Calculations on the reaction Ga(CH3)3(g) → Ga(CH3)2* + CH3* (dissociative adsorption) at the two atoms of one dimer (bare As and bare As) on β phase of the clean GaAs(001)-c(4×4) surface (middle dimer in its block, cell area 1.28 nm²) with r2SCAN+rVV10 yield a Ga-As distance at the transition state (a bond that the reaction forms) of 4.17 Å, a C-As distance at the transition state (a bond that the reaction forms) of 2.26 Å, a Ga-C distance at the transition state (a bond that the reaction breaks) of 2.40 Å and a lower bound on the transition state's imaginary frequency of 212 cm-1.